Calculated properties

CsSmP2S6 (P21)
functional: the study of doping limits (r²SCAN, against HSE06's band edges)
n-type Fermi-level pinning position below the conduction band edge: 0.87 eV